Calculated properties

Calculations on Tc on Ga's site in wurtzite GaN [P63mc] (charge +2, spin 1, about C3v symmetry, nucleus: Ga with 4 N at 1.92 to 2.02 Å, 3.24 Å from the atom with the most spin, mean of 6 alike) with r2SCAN on HSE06 geometries (remark: the isotropic part lacks core polarization; in a test radical the isotropic part was over 25% off the all-electron value) yield a gallium-69 contact hyperfine constant of 34.0 MHz and a Ga-69 dipolar hyperfine constant A$_{dip}$ (A∥ = A$_{iso}$ + 2A_dip) of 3.26 MHz.